Simulation summary

r2SCAN run on Co5 Fe2 Pd1 (space group R3m, no. 160) finished: formation energy = 0.0 eV per atom
r²SCAN+rVV10 run on C₁₆H₈Br₂As₂O₂ (space group P2₁/c, no. 14) (remark: doubtful: the cells may differ in a second way, such as a distortion that only some of them made, so their differences needn't come from the stated change) finished: formation energy = 0.0 eV per atom